Calculated properties

LAK on r2SCAN geometries predicts that an O atom (bonded to 2 In and 1 Ga; 2.68 Å from the defect) at an O vacancy holding two H (charge 0; as two H on metals; the missing O was bonded to 2 In and 2 Ga; nearest metals Ga at 2.2 Å, In at 2.3 Å, In at 2.4 Å, Ga at 2.5 Å and In at 3.4 Å) in amorphous multicomponent oxide with In, Ga and Zn cations in a mole ratio of 2:3:1 (remark: such values missed their lab check; a learned potential made the glass) has a quadrupole coupling C_Q of ¹⁷O of 5.21 MHz.
LAK on r2SCAN geometries predicts that an O atom (bonded to 2 In and 2 Zn; 3.65 Å from the defect) at an O vacancy holding two H (charge 0; as two H on metals; the missing O was bonded to 3 In and 1 Ga; nearest metals Ga at 1.9 Å, In at 2.3 Å, In at 2.4 Å, In at 2.8 Å and Zn at 3.3 Å) in underdense amorphous InGaZnO4 of density 5.53 g/cm³ (remark: such values missed their lab check; a learned potential made the glass; includes a lasting rearrangement of the glass) has a quadrupole coupling C_Q of ¹⁷O of -1.77 MHz.
r2SCAN gives an O atom (bonded to 3 In and 1 Zn; 3.93 Å from the defect) at an O vacancy with one H 2.3 Å away (charge -1; as H on metal; the missing O was bonded to 1 In and 2 Zn; the metals nearest to the vacant site are Zn at 1.5 Å, Zn at 1.6 Å, In at 1.8 Å, In at 3.0 Å and In at 3.7 Å) in a-InZnO (In:Zn = 5:1) (remark: such values missed their lab check; a learned potential made the glass; it may ionize in a larger cell; metals trap two of the electrons, and in HSE06 such forms are almost never as stable as charge +1) a quadrupole coupling C_Q of ¹⁷O of 3.45 MHz and a field-gradient asymmetry η of 0.77.
LAK on r2SCAN geometries gives an O atom (bonded to 3 In; 3.80 Å from the defect) at interstitial H (charge -1; as a hydroxyl; nearest metals In at 2.8 Å, In at 2.8 Å, In at 3.0 Å, In at 3.0 Å and In at 3.2 Å) in a-InGaO (In:Ga = 2:1) (remark: such values missed their lab check; a learned potential made the glass; metals trap two of the electrons, and in HSE06 such forms are almost never as stable as charge +1; includes a lasting rearrangement of the glass) a quadrupole coupling C_Q of ¹⁷O of 3.88 MHz.